Computed values

KFeMo2O8(10-10) slab [#164], 4.9 Å film
functional: vdW-DF2
remark: doubtful
electron affinity: 5.21 eV

CaCuSn [#157], Vac_{Ca}^0 defect, 27-atom cell, from the pure elements
functional: r2SCAN
defect formation energy: 2.50 eV

Cu4CrSe4 [#121], Cu_{Cr}^0 defect, 36-atom cell, from the pure elements
functional: SevenNet-l3i5 (machine-learned potential)
defect formation energy: 0.65 eV

InAl2P2As [#119]
functional: HSE06
computed smallest direct gap: 2.483 eV